DFT results

water-induced Ge–Ge bond scission in the GeH$_2$(GeH$_3$)-GeH$_3$ cluster model of germanium in aqueous solution, +2 explicit H2O, pure H2O, direct, no adduct
functional: r2SCAN-D4/SMD//B3LYP-D4
remark: this method missed its lab check
relative Gibbs energy of the pre-reactive complex (25 °C, separated reactants as zero): 22.2 kJ/mol
Gibbs free energy of TS1 (Ge–O formation, Ge–Ge cleavage and H transfer) relative to the separated reactants at 25 °C: 168.1 kJ/mol
ΔG(separated reactants → intermediate) at 25 °C, with the bond cleaved and a new substituent on the central atom: 157.8 kJ/mol
free energy of the product complex with respect to the isolated reactants at 25 °C: 43.2 kJ/mol

a 6-atom Ti cluster on Si(111), with one CH3 on each top Si atom, lowest form found, unreacted with the surface
functional: PBEsol
remark: the same calculation in r2SCAN+rVV10 missed its lab check; may include a change of the surface itself; includes a change of depth between the clusters; rests on an intact structure that is metastable against reacting with the surface
binding energy relative to separate adsorbed clusters of 4 and 2 atoms (positive if bound): 2.81 eV

splitting of surface-bound AlI$_3$ into surface-bound AlI$_2$ and I on the Al/Rh-terminated (110) face of RhAl already carrying 3.0 PF$_3$ adsorbates per square nanometer, surface cell area 1.01 nm²
functional: harmonic transition-state theory on r2SCAN+rVV10//rev-vdW-DF2
remark: the same calculation in rev-vdW-DF2 missed its lab check on clean surfaces' barriers; the layer rearranges into a higher form than its reference, and a lower one may exist; no saddle, as the path falls straight to the products; may be too fast, as any rise to the separated fragments isn't counted
log10 of the reactive sticking coefficient at 300 °C, neglecting site blocking by the layer: 0.0

aluminum arsenide (AlAs), substitutional Cr on the Al site (Cr$_{\mathrm{Al}}$), defect conc. 1E20/cm3, q = -1, 4 unpaired e⁻, excl. free-carrier scattering
functional: r2SCAN + T-matrix and Boltzmann transport
remark: this method missed its lab check on dopants that give free carriers; the defect's scattering is probably a little low; leaves out scattering by the defect's spin or reorientation
LTC at 300 K with the defect modelled solely by changes in interatomic force constants: 23.2 W/mK

C on O's site near the interface of amorphous Al2O3 on β-Ga2O3(-201), depth 3.4 Å in β-Ga$_2$O$_3$ (from interface 1)
functional: HISS
remark: one site in one model; a metastable level in HSE06; the same calculation in HSE06 missed its lab check
E(+1/0) − E$_V$(β-Ga$_2$O$_3$): 3.88 eV
E(0/-1) − E$_V$(β-Ga$_2$O$_3$): 3.47 eV

HfO$_2$ film on the GaN(0001) substrate, N dangling bond (backed by three Ga) (charge +1; 0.9 Å into the GaN from the interface at the N face (000-1) of GaN; nearest its centre are N at 0.0 Å, O at 1.5 Å and Ga at 1.9 Å) in a stack
functional: PBEsol on HSE06 geometries
remark: atoms' shifts narrowly missed their lab check; one small model of the interface; the defect has rebonded away from its first site
initial-state N 1s BE with the defect minus that without it, for one atom 0.0 Å from the defect center: 1.75 eV
initial-state O 1s BE with the defect minus that without it, for one atom 1.5 Å from the defect center: 1.57 eV
initial-state Ga 2p BE with the defect minus that without it, for one atom 1.9 Å from the defect center: 0.08 eV
defect-induced Ga 2p XPS binding energy shift in the initial-state approximation for the one atom of the lower-valued of 2 types located 2.0 Å from the center of the defect: 0.21 eV
initial-state ΔBE(Ga 2p) due to the defect (single atom, higher ΔBE of 2 site types 2.0 Å from defect center): 0.33 eV
initial-state N 1s BE with the defect minus that without it, for one atom 3.0 Å from the defect center: 0.07 eV

perovskite-type SrTiO$_3$/SrHfO$_3$ superlattice with (001) interfaces, alternating 2 and 2 cation layers, stress-free, SG Pmc2₁ (No. 26), pseudocubic a ≤ b
functional: r2SCAN+rVV10
remark: not checked against measurements
unit cell parameter a: 4.005 Å
unit-cell edge length b: 4.005 Å
unit cell parameter c: 3.977 Å
V per formula unit: 63.80 Å³
average bond angle at anions shared by neighboring octahedra: 162.3 °
largest absolute difference between a cell angle and 90°: 0.1 °

amorphous In-Ga oxide (In:Ga = 1:2), Ga atom (bonded to 4 O; 3.16 Å from the defect) at interstitial H (charge -1; as H on metal; nearest metals In at 1.8 Å, In at 2.0 Å, Ga at 2.7 Å, Ga at 2.9 Å and Ga at 3.0 Å)
functional: r²SCAN
remark: not checked against measurements; a learned potential made the glass; usually not the lowest form at this charge; without the cell's charged background, about 0.2 eV higher per unit of positive charge; with the core hole its sign may differ
initial-state Ga 1s binding energy relative to the average for gallium in the defect-free film: 0.34 eV
initial-state ΔBE(Ga 1s) vs. the same atom without the defect: 0.07 eV

aluminum nitride (AlN), H–Ca complex (H$_{\mathrm{i}}$–Ca$_{\mathrm{Al}}$), charge +1, spin 1/2, about C1 symmetry, nucleus: N with 3 Al at 1.90 to 1.94 Å and 1 Ca at 2.24 Å, with the most spin
functional: HSE06
p-projected spin magnetization within the atom's PAW sphere: 0.495 electrons

(101) α-cristobalite SiO$_2$ bearing 4.9 CH$_3$ groups bonded to Si per nm², etch step (*O)3Si(CH3) + HF(g) + NH3(g) → (*O)2SiF(CH3) + *OH + NH3(g) (HF breaking the Si-O back bond, with NH3 as the proton's relay), 1.63 nm² surface cell
functional: r2SCAN+rVV10
ΔE$_{ZPE}$ (coadsorption of both molecules, before reaction): 0.16 eV
zero-point energy correction to the reaction energy from separated reactants to separated products: 0.11 eV

zinc-blende GaAs in F-43m, Ga on As's site next to interstitial Li, charge 0, Cs but nearly C3v symmetry
functional: r²SCAN
d$_{min}$(Li–Ga) at the defect (64-atom host supercell, 1 k-point): 2.484 Å
net integrated spin magnetization: 1 Bohr magnetons

substitutional N on the O site near the interface of Al$_2$O$_3$ on Al$_{0.25}$Ga$_{0.75}$N(0001), 2.8 Å inside the a-Al$_2$O$_3$ layer, measured from interface 1 with the Ga-face (0001) of Al$_{0.25}$Ga$_{0.75}$N, site bonded to 4 Al atoms
functional: TASK
remark: one site in one model; a metastable level in HSE06; includes a wider rearrangement of the stack; its depth differs with its charge; the same calculation in HSE06 missed its lab check
Fermi level position above the Al$_{0.25}$Ga$_{0.75}$N VBM where the stable charge state changes between +1 and 0: 1.26 eV